transition-state theory on HSE06-D3(BJ)//r2SCAN+rVV10 gives the reaction OH* + tBuCOOH → O2CtBu* + H2O (tBuCOOH = pivalic acid) on amorphous Al2O3 surface bearing 7.2 OH groups per nm² (1.11 nm² periodic slab, gas held at 10 Pa) (remark: r2SCAN+rVV10 missed its lab check on sticking probabilities; includes a surface proton's move; one patch of a glass that a learned potential made; other bonds change too; the slab has a lower form; with estimated vibrations) a log10(net TOF / s⁻¹) at 150 °C, without competing reactions of 1.7, a log10(net TOF / s⁻¹) at 250 °C, without competing reactions of 4.1, a log10(net TOF / s⁻¹) at 350 °C, without competing reactions of 4.0 and a log10(net TOF / s⁻¹) at 450 °C, without competing reactions of 3.8.

transition-state theory on r2SCAN+rVV10 gives the reaction [C4H9O3P]H* + MoCl5 → [C4H9O3P]MoCl4* + HCl at a full inhibitor layer of butylphosphonic acid (bound by BuPO3H2 + OH* → PC4H10O3* + H2O; 3.3 per nm²), less one molecule per cell, on amorphous HfO2 surface bearing 6.7 OH groups per nm² (1.19 nm² periodic slab, gas held at 10 Pa) (remark: not checked against measurements; from a constrained structure, not a true saddle; one patch of a glass that a learned potential made; the true top may be higher; with estimated vibrations) a log10(net TOF / s⁻¹) at 250 °C, without competing reactions of -6.0, a log10(net TOF / s⁻¹) at 400 °C, without competing reactions of -5.1 and a log10(net TOF / s⁻¹) at 550 °C, without competing reactions of -4.5.

transition-state theory on ωB97M-V//r2SCAN+rVV10 gives the reaction [C4H10O2Si]H* + Ru(EtCp)2 → [C4H10O2Si]Ru(EtCp)* + EtCpH (Ru(EtCp)2 = bis(ethylcyclopentadienyl)ruthenium) at a full inhibitor layer of butyltrihydroxysilane (bound by Si(nBu)(OH)3 + H* → SiC4H11O2* + H2O; 2.8 per nm²), less one molecule per cell, on amorphous SiO2 surface bearing 4.1 OH groups per nm² (1.45 nm² periodic slab, gas held at 10 Pa) (remark: not checked against measurements; an unconfirmed saddle; one patch of a glass that a learned potential made; the product can fall back, so it assumes a further step that takes 1 s; the separated products may be too high; the slab has a lower form; with estimated vibrations) a log10(net TOF / s⁻¹) at 150 °C, without competing reactions of -19.8, a log10(net TOF / s⁻¹) at 250 °C, without competing reactions of -16.2 and a log10(net TOF / s⁻¹) at 350 °C, without competing reactions of -14.0.

transition-state theory on optB88-vdW//r2SCAN+rVV10 gives the reaction MoCl5 → MoCl4* + Cl* at a full inhibitor layer of benzaldehyde (bound by benzaldehyde → C7H5O* + ½ H2; 2.0 per nm²), less one molecule per cell, on pristine W(110) (1.48 nm² periodic slab, gas held at 10 Pa) (remark: not checked against measurements; the product can fall back, so it assumes a further step that takes 1 s; with estimated vibrations) a log10(net TOF / s⁻¹) at 250 °C, without competing reactions of 0.6, a log10(net TOF / s⁻¹) at 400 °C, without competing reactions of 0.7 and a log10(net TOF / s⁻¹) at 550 °C, without competing reactions of 0.7.